DFT results

Compound; Case; Theory; Remark; ΔE_ads (negative for stable adsorption) [eV]; E_ads − E_ads(clean surface), positive if weaker [eV]
Ru(acac)3 adsorbed on Ru(10-15) precovered with 5.9 NH per nm²; 1.69 nm² cell, acac: acetylacetonate; RPBE//rev-vdW-DF2; "the same calculation in rev-vdW-DF2 missed its lab check on clean surfaces; the layer rearranges into a higher form than its reference, and a lower one may exist; the search may have missed a lower arrangement of the layer"; 2.30; 3.75